Simulation summary

We ran ωB97M-V without VV10//ωB97X-D3(BJ) on gaseous CF3CH=CF2 (name: 1,1,3,3,3-pentafluoropropene) and found that its μ is 1.66 D and its rotationally averaged electronic polarisability in the static limit is 6.36 Å³.
We ran B2GP-PLYP-D3(BJ)//ωB97X-D3(BJ) on the gas-phase dissociative ionization e⁻ + NbCl5(PH3) → NbCl5⁺ + PH3 + 2 e⁻ (remark: not checked against measurements) and found that its 0 K thermochemical limit for the reaction is 10.84 eV.